formula  space group  system  functional  remark  result
hafnium titanium niobium nitride (Hf2Ti2NbN5)  No. 166  +1.2% (0001) biaxial strain  r2SCAN  -  electronic DOS in a window of about ±0.2 eV centered on the Fermi energy 0.355 states/eV per atom; strain energy per atom 4.649 meV atom⁻¹; average in-plane normal stress (+ tensile, − compressive) 5.761 GPa
SrLi2SiTe4  No. 23  -  SOGGA  without LO-TO splitting  highest Γ-point phonon frequency 356 cm-1
MnFe3 intermetallic  No. 10  -  PET-OMat-S (machine-learned potential)  -  mean atomic volume 11 Å^3/atom
BaAg2SiO3Se  Cmm2  -  mBJ  -  me* 0.46 m0
calcium lead chloride (Ca2PbCl6)  No. 162  -0.75% (0001) biaxial strain  HSE06+D3  -  computed Eg (direct) 5.122 eV; strain energy per atom 0.672 meV atom⁻¹; average in-plane normal stress (+ tensile, − compressive) -0.396 GPa
CsSrBi  P4/nmm  -  HSE06  -  computed bandgap 1.3 eV
bromoform (CHBr3)  No. 173  P = 3 GPa  LDA  without LO-TO splitting  highest Γ-point phonon frequency 3129 cm-1
Li2Ge2Te3  No. 12  -  PET-MAD-S 1.6 (machine-learned potential)  -  mean atomic volume 29 Å^3/atom
AuTePSe  No. 160  -  LDA  doubtful: the gap is so narrow that the bands may be crossed or inverted  computed bandgap 0.0 eV
BaPd2Ga intermetallic  No. 59  -  AM05  -  electronic DOS in a window of about ±0.2 eV centered on the Fermi energy 0.370 states/eV per atom
Ga2BN3  No. 44  P = 7.5 GPa  revTPSS  -  mean atomic volume 9 Å^3/atom
ordered RuAs1.5P0.5  No. 6  +2.4% biaxial strain in (001), no Poisson relaxation  PBEsol  -  computed bandgap 0.3 eV
barium gallium germanide (Ba3Ga4Ge2)  No. 12  -  BEEF-vdW  -  electronic DOS in a window of about ±0.2 eV centered on the Fermi energy 0.437 states/eV per atom
Ti2TaMo5  I4/mmm  -  r2SCAN  -  computed bandgap 0.0 eV
NbSn  I4/mmm  -0.8% uniaxial strain along [001]  r2SCAN  -  lattice constant a 3.468 Å; c lattice constant 14.95 Å; calculated density 7.819 g/cm^3; average nearest-neighbor distance 2.873 Å; shortest Sn nearest-neighbour distance 2.894 Å; maximum first-shell bond length around tin 3.016 Å
ordered Hf0.25Ti1.75N2O  No. 44  -  PBEsol  without LO-TO splitting  highest Γ-point phonon frequency 911 cm-1